Computed values

Calculations on the reaction Ru(tmm)(CO)3 → Ru(tmm)(CO)2* + CO (Ru(tmm)(CO)3 = tricarbonyl(trimethylenemethane)ruthenium) at a full inhibitor layer of 1,3-dimethylimidazol-2-ylidene (bound by IMe + H* → C5H9N2*; 0.7 per nm²) on methylated amorphous SiO2 (a model of SiOCH), with 2.8 Si-CH3 and 1.4 OH per nm² (1.45 nm² cell, gas at 10 Pa) with transition-state theory on r2SCAN+rVV10 (remark: not checked against measurements; an unconfirmed saddle; one patch of a glass that a learned potential made; the slab may have a lower form; with estimated vibrations) yield a log10 of the net rate per site in s⁻¹, ignoring competing reactions (150 °C) of -14.8, a log10 of the net rate per site in s⁻¹, ignoring competing reactions (250 °C) of -12.1 and a log10 of the net rate per site in s⁻¹, ignoring competing reactions (350 °C) of -10.2.